{"compound": "tetragonal LiCuIn4", "space_group": "I422", "system": "(100)-oriented surface, 10.1 Å thick layer", "method": "PBE", "⟨d_NN⟩ [Å]": 2.741, "vertical distance between the film's topmost and bottommost nuclei [Å]": 8.522, "smallest interatomic separation [Å]": 2.663}
{"compound": "ZnSiO3", "space_group": "C2/m", "system": "(001) surface, 5.5 Å film", "method": "PBEsol", "⟨d_NN⟩ [Å]": 1.770, "vertical distance between the film's topmost and bottommost nuclei [Å]": 4.132, "smallest interatomic separation [Å]": 1.705}
{"compound": "orthorhombic TiNiGe2", "space_group": "Pmn21", "system": "(100)-oriented surface, 7.7 Å thick layer", "method": "PBEsol", "⟨d_NN⟩ [Å]": 2.449, "vertical distance between the film's topmost and bottommost nuclei [Å]": 6.157, "smallest interatomic separation [Å]": 2.337}
{"compound": "Ag2O3", "space_group": "Fdd2", "system": "(010) surface, 9.7 Å film", "method": "PBE", "⟨d_NN⟩ [Å]": 1.989, "vertical distance between the film's topmost and bottommost nuclei [Å]": 8.456, "smallest interatomic separation [Å]": 1.963}
{"compound": "Hf2PtCu", "space_group": "P4/mmm", "system": "(110) surface, 9.4 Å film", "method": "PBE", "⟨d_NN⟩ [Å]": 2.736, "vertical distance between the film's topmost and bottommost nuclei [Å]": 7.085, "smallest interatomic separation [Å]": 2.699}
{"compound": "TiPdSi2", "space_group": "Pmc21", "system": "(010) surface, 4.8 Å film", "method": "PBEsol", "⟨d_NN⟩ [Å]": 2.412, "vertical distance between the film's topmost and bottommost nuclei [Å]": 3.970, "smallest interatomic separation [Å]": 2.352}
{"compound": "tetragonal CsMn2P2", "space_group": "I4/mmm", "system": "(101)-oriented surface, 11.1 Å thick layer", "method": "PBE", "⟨d_NN⟩ [Å]": 2.510, "vertical distance between the film's topmost and bottommost nuclei [Å]": 9.875, "smallest interatomic separation [Å]": 2.214}
{"compound": "monoclinic SnGeSe4", "space_group": "P2/m", "system": "ultrathin sheet, thickness 1 layer", "method": "PBE+D3(BJ)", "⟨d_NN⟩ [Å]": 2.609, "vertical distance between the top and bottom atoms [Å]": 3.149, "a-axis lattice constant [Å]": 3.707, "unit cell dimension b [Å]": 6.433}